First-principles data

Task: estimate the HSE06 on r2SCAN+rVV10 geometries result for a bilayer of ZrSSe (Se-Zr-S from the bottom) on SnSe₂ in AbC BaC stacking (sites lettered from the bottom, anions in capitals, strained to a common lattice) (remark: not checked against measurements).
Answer: valence band maximum relative to the vacuum above (at 0.22 of the way from Γ to M) -6.409 eV, share of the valence band maximum on layer 1 from the bottom 99 %, share of the valence band maximum on layer 2 from the bottom 1 %, conduction band minimum relative to the vacuum above (at M) -4.996 eV, share of the conduction band minimum on layer 1 from the bottom 99 % and share of the conduction band minimum on layer 2 from the bottom 1 %

Q: What does LAK on r2SCAN geometries give for an O atom (neighbours Ga at 1.86 Å (which has 4 O), Zn at 2.01 Å (4 O), Zn at 2.06 Å (4 O), In at 2.43 Å (4 O); 5.17 Å from the defect) at an O vacancy holding one H (charge 0; as H on metal; the missing O was bonded to 2 In and 2 Zn; nearest metals Zn at 1.7 Å, Zn at 1.8 Å, Ga at 2.7 Å, In at 2.7 Å and Ga at 3.3 Å) in a-InGaZnO₄ cooled at a rate of 270 × 10¹² K/s (remark: a learned potential made the glass; it may ionize in a larger cell; this form is never the stable one in HSE06)?
A: The net s spin on the atom (in its PAW sphere) is 0.010 electrons and the net p spin on the atom (in its PAW sphere) is 0.061 electrons.

Task: estimate the HISS result for interstitial H in amorphous In-Si-Zn oxide (In:Si:Zn = 3:1:2) (145-atom sample no. 2) (remark: a learned potential made the glass; the activation energy is too high, to judge by measurements on In-Ga-Zn oxides).
Answer: long-range migration barrier from the deepest site (charge +1) 1.60 eV

Q: What does r2SCAN+rVV10//rev-vdW-DF2 give for the reaction AlH(CH3)Cl* → AlH(CH3)* + Cl* on Al/Ru-terminated RuAl(110) (remark: the same calculation in rev-vdW-DF2 missed its lab check; the slab's lower magnetic state isn't used)?
A: The activation barrier from the adsorbed reactant is 0.08 eV and the energy of the transition state relative to the gas-phase reactant is -3.20 eV.

Q: What does r²SCAN give for an O atom (bonded to 2 In and 2 Ga; 3.41 Å from the defect) at interstitial H (charge +1; as a hydroxyl; nearest metals Zn at 2.5 Å, Zn at 2.5 Å, Ga at 2.5 Å, In at 2.7 Å and In at 3.2 Å) in amorphous In-Ga-Zn oxide (In:Ga:Zn = 2:1:2) (remark: not checked against measurements; a learned potential made the glass; without the cell's charged background, about 0.2 eV higher per unit of positive charge; with the core hole its sign may differ)?
A: The initial-state O 1s binding-energy shift (relative to its element's mean in the defect-free film) is 0.17 eV and the initial-state O 1s binding-energy shift (relative to the same atom without the defect) is -0.01 eV.

Task: estimate the r²SCAN result for a Ga atom (bonded to 4 O; 3.16 Å from the defect) at an O vacancy holding two H (charge +2; as one H on metal and a hydroxyl; the missing O was bonded to 2 Ga and 1 Zn; nearest metals Ga at 1.6 Å, Zn at 2.7 Å, Ga at 2.8 Å, Ga at 2.8 Å and Ga at 3.1 Å) in amorphous multicomponent oxide with In, Ga and Zn cations in a mole ratio of 1:2:1 (remark: such values missed their lab check; a learned potential made the glass).
Answer: quadrupole coupling C_Q of ⁷¹Ga 22.7 MHz and field-gradient asymmetry η 0.14

Task: estimate the r2SCAN with half a core hole result for an O atom (neighbours Ga at 1.90 Å (which has 5 O), In at 2.04 Å (6 O), In at 2.07 Å (5 O); 3.62 Å from the defect) at an O vacancy (charge 0; the missing O was bonded to 1 In and 2 Ga; nearest metals Ga at 1.4 Å, Ga at 2.0 Å, In at 2.1 Å, Ga at 3.4 Å and Ga at 3.4 Å) in amorphous indium gallium oxide with an atomic In:Ga ratio of 1:2 (remark: such values missed their lab check; a learned potential made the glass).
Answer: shift of the onset of the O K-edge absorption (relative to the same atom without the defect) -0.29 eV and shift of the centroid of the O K-edge absorption (relative to the same atom without the defect) 0.49 eV

Task: estimate the HSE06 on r2SCAN geometries result for an O atom (bonded to 4 Zn; 3.90 Å from the defect) at interstitial H (charge +1; as a hydroxyl; nearest metals Zn at 2.3 Å, Zn at 2.4 Å, Zn at 2.5 Å, Zn at 2.5 Å and Zn at 2.8 Å) in amorphous indium zinc oxide with an atomic In:Zn ratio of 1:5 (remark: such values missed their lab check; a learned potential made the glass).
Answer: quadrupole coupling C_Q of ¹⁷O -2.27 MHz

Task: estimate the binary-encounter-Bethe (BEB) theory on G0W0 levels//ωB97X-D3(BJ) result for gaseous CuF2 (name: copper difluoride) (remark: not checked against measurements).
Answer: total electron-impact ionization cross section at 200 eV 5.41 Å², total electron-impact ionization cross section at 500 eV 3.85 Å² and total electron-impact ionization cross section at 1000 eV 2.56 Å²

Q: What does one-shot HSE06 on r2SCAN+rVV10 orbitals and geometries give for a vacuum-separated HfO₂ (001) slab containing 6 cation planes and constructed from the non-centrosymmetric orthorhombic structure (space group Pca2_1) (polar axis c, 1×2 cell, with 2 × (OH⁻ added on the positive face and H⁺ added on the negative face), doped with 1 Al for Hf and 1 F for O per 52 Å² cell, dopants in the outermost cation layer at the polarization's negative face) (remark: the same calculation in r2SCAN+rVV10 missed its lab check; includes a rearrangement of a face with the dopants in the middle)?
A: The segregation energy from the film's middle (negative if favorable) is -1.195 eV per Al.

Q: What does HSE06 on r2SCAN geometries give for R3m-phase InGaZnO₄ doped on the Ga site at Pb/(Pb + Ga) = 25 at.% (3.1×10²¹ Pb atoms/cm³) (crystal with Ga and Zn in separate layers, periodic array of neutral dopants, at the undoped r2SCAN lattice, no spin-orbit coupling) (remark: not checked against measurements; its carriers are neither clearly free nor bound)?
A: The shift of the valence band edge on doping (aligned at the host's cores) is -0.006 eV, the spectral weight kept by the valence band edge is 91 % and the share of the valence band edge on Pb is 0.2 %.

Task: estimate the LDA result for a bilayer of α-In2Se3-type In2Te3 (fourfold side down) sliding from AbBcA BaAcB to AbBcA CbBaC stacking (sites lettered from the bottom, anions in capitals) (remark: not checked against measurements; a layer's own planes slip at some shifts, so it may keep its form only by symmetry).
Answer: lattice constant (fixed at the lone layer's) 4.264 Å

Task: estimate the RPBE on r2SCAN geometries result for cobalt diffusion by exchange with a vacancy in RhAl (#221) (on Rh's site, paired with a vacancy of Rh) (remark: not checked against measurements; an upper bound; activation energies built on it missed their lab check).
Answer: migration barrier (in all three dimensions) 3.21 eV and top of the highest hop in which the guest moves (above the lowest guest-vacancy pair) 3.17 eV

Task: estimate the r2SCAN+rVV10 result for a slab model of the monoclinic Hf₀.₅Zr₀.₅O₂ (110) surface (P21/c, free-standing, 8 cation layers) (Hf and Zr in alternate planes, with 3 HF taken up on each face per 38 Å² cell) (remark: not checked against measurements; sensitive to the arrangement of H).
Answer: mean cation Bader charge in cation layer 1 (counted from the face with the higher vacuum level) 2.71 e, mean cation Bader charge in cation layer 2 (counted from the face with the higher vacuum level) 2.68 e, mean cation Bader charge in cation layer 3 (counted from the face with the higher vacuum level) 2.67 e, mean cation Bader charge in cation layer 4 (counted from the face with the higher vacuum level) 2.67 e, mean cation Bader charge in cation layer 5 (counted from the face with the higher vacuum level) 2.67 e and mean cation Bader charge in cation layer 6 (counted from the face with the higher vacuum level) 2.66 e

Task: estimate the r²SCAN result for an O atom (bonded to 3 Ga; to 2 Ga without the defect; 3.37 Å from the defect) at an O vacancy (charge +2; the missing O was bonded to 3 Ga; nearest metals Ga at 1.6 Å, Ga at 2.0 Å, Ga at 2.1 Å, In at 2.9 Å and Ga at 3.6 Å) in amorphous indium gallium oxide with an atomic In:Ga ratio of 1:5 (remark: such values missed their lab check; a learned potential made the glass).
Answer: quadrupole coupling C_Q of ¹⁷O 4.77 MHz and field-gradient asymmetry η 0.18

Task: estimate the B2GP-PLYP-D3(BJ)//ωB97X-D3(BJ) result for gaseous FeO2 (name: iron dioxide) (remark: this method's mean absolute error is over its lab check's limit; a ground state's spin is unsure).
Answer: adiabatic electron affinity 2.82 eV

Task: estimate the RPBE ΔSCF on r2SCAN+rVV10 geometries result for a C atom (bonded to 2 H, O and C; one of 4 alike) of intact adsorbed Si(OEt)4 on bare (111)-oriented aluminum surface (coverage 0.91 per nm²) (remark: its lab check passed, but had no case like this; the hole is probably overscreened in this small cell).
Answer: core-level C 1s binding energy (from the Fermi level, calibrated to one measured line) 287.50 eV

Task: estimate the PBEsol on r2SCAN+rVV10 geometries result for the TiN/o-ZrO₂/TiN stack in short circuit ((001)-oriented Pca2_1 film, Ti-terminated (111) electrodes) (8 cation planes thick, rock-salt TiN strained to fit the film, abrupt single-domain model, polarization counted from cubic fluorite, with 1/2 O added for each outermost cation at its top interface) (remark: not checked against measurements).
Answer: energy difference between the polarities (polarized up minus down) -0.07 J/m²

Q: What does r²SCAN give for nitrogen at the arsenic position next to tellurium at the arsenic position in cubic GaAs (charge +1, Cs symmetry, local vibrational mode: the 3rd highest of 3)?
A: The isotope shift of the harmonic wavenumber (¹⁵N in place of ¹⁴N at the defect's N) is -14.0 cm-1.

Task: estimate the rev-vdW-DF2 with HSE06 band edges result for Re on Sb's site in BiSbTe3 (P2/m) (an ordered alloy, with the pure elements as reservoirs) (remark: an unsure finite-size correction; not checked against measurements).
Answer: formation energy with Fermi level in mid gap 2.27 eV and most stable charge with Fermi level in mid gap 1 e

Task: estimate the r2SCAN+rVV10 result for Li and Ta co-doped wurtzite GaN (16.7% and 16.7% of cation sites, respectively) (stress-free, one quasi-random Ga32Li8Ta8N48 cell).
Answer: mean Born effective charge of Ga (perpendicular to c) 2.75 e, mean Born effective charge of Ga (along c) 2.90 e, mean Born effective charge of Li (perpendicular to c) 0.97 e, mean Born effective charge of Li (along c) 1.01 e, mean Born effective charge of Ta (perpendicular to c) 4.04 e and mean Born effective charge of Ta (along c) 4.83 e

Task: estimate the PBEsol result for Pca2₁ ZrO₂ with Y on 6.25% and W on 3.12% of the cation sites (stress-free, one quasi-random Zr29Y2WO64 cell, uniform polarization reversal with oxygen crossing the cation planes, through Pbcm) (remark: the same calculation in r2SCAN+rVV10 missed its lab check; real films switch at far lower fields).
Answer: intrinsic coercive field from the path's steepest slope (forward) 14.8 MV/cm and intrinsic coercive field from the path's steepest slope (backward) 14.8 MV/cm

Task: estimate the PBEsol ΔSCF on r2SCAN geometries result for barium at the hafnium position next to sulfur at the oxygen position in baddeleyite-type HfO₂ (charge +2, on the O site with 3 Hf at 2.04 to 2.14 Å, atom: Ba with 9 O at 2.34 to 3.15 Å and 1 S at 3.14 Å, part of the defect) (remark: such values missed their lab check, which had only other elements).
Answer: core-level Ba 3d binding-energy shift (relative to Ba on Hf's site at charge -2) 2.52 eV

Task: estimate the harmonic transition-state theory on rev-vdW-DF2 result for the reaction SiH3N(CH3)2* → N(CH3)2* + SiH3* on Si-terminated CoSi2(111) precovered with 16.1 Si per nm² (1.12 nm² cell) (remark: this method missed its lab check on clean surfaces' barriers; may be too fast, as any rise to the separated fragments isn't counted).
Answer: log10 of the forward rate constant in s⁻¹ (200 °C) 8.9, log10 of the forward rate constant in s⁻¹ (300 °C) 9.6, log10 of the forward rate constant in s⁻¹ (400 °C) 10.0 and log10 of the reaction probability per collision from the gas (300 °C) -2.7